Computed values

tetragonal Y2Pt3AlSi4 (P-4m2, tetragonal), neutral nitrogen interstitial defect (N(i)), 30-atom cell, μi = μi(pure element) / r2SCAN / energy of formation: 0.3 eV